transition-state theory on ωB97M-V//r2SCAN+rVV10 gives bis(ethylcyclopentadienyl)ruthenium adsorbed on a full inhibitor layer of butanethiol (bound by BuSH → C4H9S* + H*; 0.7 per nm²) on dried amorphous SiO$_{2}$ surface exposing strained Si sites (free OH density 1.4 nm⁻²) (slab cell with a surface area of 1.45 nm²) (remark: not checked against measurements; one patch of a glass that a learned potential made; the slab has a lower form; with estimated vibrations) a Arrhenius activation energy of molecular desorption (250 °C) of 0.95 eV, a log10 of the rate constant of molecular desorption in s⁻¹ (150 °C) of 6.8, a log10 of the rate constant of molecular desorption in s⁻¹ (250 °C) of 9.0 and a log10 of the rate constant of molecular desorption in s⁻¹ (350 °C) of 10.5.

transition-state theory on HSE06-D3(BJ)//r2SCAN+rVV10 gives MoCl5 adsorbed on a full inhibitor layer of aniline (bound by aniline → aniline*; 0.9 per nm²) on amorphous Al2O3 with 7.2 F per nm² (1.11 nm² cell) (remark: not checked against measurements; one patch of a glass that a learned potential made; the slab has a lower form; with estimated vibrations) a Arrhenius activation energy of molecular desorption (400 °C) of 1.05 eV, a log10 of the rate constant of molecular desorption in s⁻¹ (250 °C) of 8.5, a log10 of the rate constant of molecular desorption in s⁻¹ (400 °C) of 10.8 and a log10 of the rate constant of molecular desorption in s⁻¹ (550 °C) of 12.2.

transition-state theory on r2SCAN+rVV10 gives MoF6 adsorbed on a full inhibitor layer of butylphosphonic acid (bound by BuPO3H2 → PC4H10O3* + ½ H2; 5.4 per nm²), less one molecule per cell, on pristine W(110) (slab cell with a surface area of 1.48 nm²) (remark: not checked against measurements; the reference layer relaxed to a lower form; with estimated vibrations) a Arrhenius activation energy of molecular desorption (400 °C) of 3.74 eV, a log10 of the prefactor of molecular desorption in s⁻¹ (400 °C) of 16.6, a log10 of the rate constant of molecular desorption in s⁻¹ (250 °C) of -19.5, a log10 of the rate constant of molecular desorption in s⁻¹ (400 °C) of -11.4 and a log10 of the rate constant of molecular desorption in s⁻¹ (550 °C) of -6.3.

transition-state theory on optB88-vdW//r2SCAN+rVV10 gives HfCl4 adsorbed on a full inhibitor layer of dichlorodimethylsilane (bound by SiMe2Cl2 + H* → SiC2H6Cl* + HCl; 3.3 per nm²), less one molecule per cell, on amorphous HfO2 with 6.7 OH per nm² (1.19 nm² cell) (remark: not checked against measurements; one patch of a glass that a learned potential made; with estimated vibrations) a Arrhenius activation energy of molecular desorption (250 °C) of 1.07 eV, a log10 of the rate constant of molecular desorption in s⁻¹ (150 °C) of 5.1, a log10 of the rate constant of molecular desorption in s⁻¹ (250 °C) of 7.5 and a log10 of the rate constant of molecular desorption in s⁻¹ (350 °C) of 9.2.

transition-state theory on r2SCAN+rVV10 predicts that tetrakis(ethylmethylamido)hafnium adsorbed on (111) face of TiN with a complete fluorine adlayer in the bulk-continuation nitrogen sites (slab cell with a surface area of 0.93 nm²) (remark: not checked against measurements; crowded by its periodic images) has a Arrhenius activation energy of molecular desorption (250 °C) of 0.88 eV, a log10 of the prefactor of molecular desorption in s⁻¹ (250 °C) of 19.4, a log10 of the rate constant of molecular desorption in s⁻¹ (150 °C) of 8.9, a log10 of the rate constant of molecular desorption in s⁻¹ (250 °C) of 11.0 and a log10 of the rate constant of molecular desorption in s⁻¹ (350 °C) of 12.3.

transition-state theory on r2SCAN+rVV10 predicts that bis(ethylcyclopentadienyl)ruthenium adsorbed on a full inhibitor layer of aniline (bound by aniline + OH* → C6H6N* + H2O; 4.3 per nm²) on amorphous InGaZnO$_{4}$ surface bearing 6.9 OH groups per nm² (slab cell with a surface area of 1.16 nm²) (remark: not checked against measurements; one patch of a glass that a learned potential made; the slab has a lower form; with estimated vibrations) has a Arrhenius activation energy of molecular desorption (250 °C) of 0.65 eV, a log10 of the prefactor of molecular desorption in s⁻¹ (250 °C) of 18.2, a log10 of the rate constant of molecular desorption in s⁻¹ (150 °C) of 10.4, a log10 of the rate constant of molecular desorption in s⁻¹ (250 °C) of 12.0 and a log10 of the rate constant of molecular desorption in s⁻¹ (350 °C) of 12.9.

transition-state theory on optB88-vdW//r2SCAN+rVV10 gives MoCl5 adsorbed on a full inhibitor layer of aniline (bound by aniline → C6H6N* + ½ H2; 4.0 per nm²), less one molecule per cell, on Ru(0001) with a (2×2) overlayer of 0.25 ML O in hcp hollow sites (slab cell with a surface area of 1.76 nm²) (remark: not checked against measurements; with estimated vibrations) a Arrhenius activation energy of molecular desorption (400 °C) of 3.00 eV, a log10 of the rate constant of molecular desorption in s⁻¹ (250 °C) of -10.1, a log10 of the rate constant of molecular desorption in s⁻¹ (400 °C) of -3.7 and a log10 of the rate constant of molecular desorption in s⁻¹ (550 °C) of 0.4.

transition-state theory on r2SCAN+rVV10 predicts that H2O adsorbed on a full inhibitor layer of CF3COOH (bound by CF3COOH → C2O2F3* + ½ H2; 6.1 per nm²) on pristine Cu(111) (slab cell with a surface area of 1.48 nm²) (remark: this method missed its lab check on layers' densities and losses; includes a rearrangement of the surface) has a Arrhenius activation energy of molecular desorption (250 °C) of 0.85 eV, a log10 of the prefactor of molecular desorption in s⁻¹ (250 °C) of 16.8, a log10 of the rate constant of molecular desorption in s⁻¹ (150 °C) of 6.6, a log10 of the rate constant of molecular desorption in s⁻¹ (250 °C) of 8.6, a log10 of the rate constant of molecular desorption in s⁻¹ (350 °C) of 9.9 and a log10 of the rate constant of molecular desorption in s⁻¹ (450 °C) of 10.8.

transition-state theory on rev-vdW-DF2//r2SCAN+rVV10 predicts that MoO2Cl2 adsorbed on a full inhibitor layer of (dimethylamino)trimethylsilane (bound by SiMe3(NMe2) → SiC5H14N* + ½ H2; 2.0 per nm²), less one molecule per cell, on pristine Rh(111) (slab cell with a surface area of 0.99 nm²) (remark: not checked against measurements; its electronic state is in doubt; r2SCAN+rVV10's magnetism here may be an artefact; with estimated vibrations) has a Arrhenius activation energy of molecular desorption (400 °C) of 2.18 eV, a log10 of the rate constant of molecular desorption in s⁻¹ (250 °C) of -4.0, a log10 of the rate constant of molecular desorption in s⁻¹ (400 °C) of 0.7 and a log10 of the rate constant of molecular desorption in s⁻¹ (550 °C) of 3.7.

transition-state theory on optB88-vdW//r2SCAN+rVV10 gives MoO2Cl2 adsorbed on a full inhibitor layer of benzoic acid (bound by PhCOOH → C7H5O2* + ½ H2; 2.0 per nm²) on pristine Mo(110) (slab cell with a surface area of 1.54 nm²) (remark: not checked against measurements; with estimated vibrations) a Arrhenius activation energy of molecular desorption (400 °C) of 1.79 eV, a log10 of the rate constant of molecular desorption in s⁻¹ (250 °C) of 0.9, a log10 of the rate constant of molecular desorption in s⁻¹ (400 °C) of 4.8 and a log10 of the rate constant of molecular desorption in s⁻¹ (550 °C) of 7.2.

transition-state theory on r2SCAN+rVV10 gives H2O adsorbed on a full inhibitor layer of butylphosphonic acid (bound by BuPO3H2 + H* → PC4H10O3* + H2; 5.1 per nm²) on silicon (100) surface, 2×1 dimer reconstruction, with one hydrogen atom on each dimer atom (slab cell with a surface area of 1.18 nm²) (remark: this method missed its lab check on layers' densities and losses) a Arrhenius activation energy of molecular desorption (250 °C) of 0.35 eV, a log10 of the prefactor of molecular desorption in s⁻¹ (250 °C) of 16.2, a log10 of the rate constant of molecular desorption in s⁻¹ (150 °C) of 12.0 and a log10 of the rate constant of molecular desorption in s⁻¹ (250 °C) of 12.9.

transition-state theory on r2SCAN+rVV10 gives MoCl5 adsorbed on a-Si$_{2}$N$_{2}$O (NH$_{2}$: 1.7 nm⁻², OH: 3.4 nm⁻², NH: 3.4 nm⁻²) (slab cell with a surface area of 1.18 nm²) (remark: not checked against measurements; includes a surface proton's move; one patch of a glass that a learned potential made; the slab has a lower form) a Arrhenius activation energy of molecular desorption (250 °C) of 1.37 eV, a log10 of the prefactor of molecular desorption in s⁻¹ (250 °C) of 18.6, a log10 of the rate constant of molecular desorption in s⁻¹ (150 °C) of 2.3, a log10 of the rate constant of molecular desorption in s⁻¹ (250 °C) of 5.4, a log10 of the rate constant of molecular desorption in s⁻¹ (350 °C) of 7.5 and a log10 of the rate constant of molecular desorption in s⁻¹ (450 °C) of 9.1.

transition-state theory on optB88-vdW//r2SCAN+rVV10 predicts that tricarbonyl(trimethylenemethane)ruthenium adsorbed on a full inhibitor layer of ethanol (bound by EtOH + OH* → C2H5O* + H2O; 3.4 per nm²), less one molecule per cell, on amorphous MoO$_{3}$ with 4.1 OH/nm² (model of the native oxide on Mo) (slab cell with a surface area of 1.46 nm²) (remark: not checked against measurements; one patch of a glass that a learned potential made; with estimated vibrations) has a Arrhenius activation energy of molecular desorption (250 °C) of 0.80 eV, a log10 of the rate constant of molecular desorption in s⁻¹ (150 °C) of 8.0, a log10 of the rate constant of molecular desorption in s⁻¹ (250 °C) of 9.9 and a log10 of the rate constant of molecular desorption in s⁻¹ (350 °C) of 11.1.

transition-state theory on r2SCAN+rVV10 gives bis(ethylcyclopentadienyl)ruthenium adsorbed on a full inhibitor layer of 1,2-ethanedithiol (bound by ethanedithiol + NH2* → C2H5S2* + NH3; 3.4 per nm²) on amorphous Si$_{3}$N$_{4}$, surface groups: 4.3 NH$_{2}$/nm² + 4.3 NH/nm² (slab cell with a surface area of 1.16 nm²) (remark: not checked against measurements; crowded by its periodic images; one patch of a glass that a learned potential made; the reference layer relaxed to a lower form; the slab has a lower form; with estimated vibrations) a Arrhenius activation energy of molecular desorption (250 °C) of 0.65 eV, a log10 of the prefactor of molecular desorption in s⁻¹ (250 °C) of 18.2, a log10 of the rate constant of molecular desorption in s⁻¹ (150 °C) of 10.5, a log10 of the rate constant of molecular desorption in s⁻¹ (250 °C) of 12.0 and a log10 of the rate constant of molecular desorption in s⁻¹ (350 °C) of 13.0.

transition-state theory on rev-vdW-DF2//r2SCAN+rVV10 predicts that HfCl4 adsorbed on a full inhibitor layer of 3-hexyne (bound by hexyne + H* → C6H11*; 2.8 per nm²), less one molecule per cell, on Co native oxide surface model: wurtzite CoO(0001), 5.7 OH/nm², all bridging (slab cell with a surface area of 1.40 nm²) (remark: not checked against measurements; this method nearly closes the oxide's gap; with estimated vibrations) has a Arrhenius activation energy of molecular desorption (250 °C) of 2.54 eV, a log10 of the rate constant of molecular desorption in s⁻¹ (150 °C) of -12.4, a log10 of the rate constant of molecular desorption in s⁻¹ (250 °C) of -6.6 and a log10 of the rate constant of molecular desorption in s⁻¹ (350 °C) of -2.6.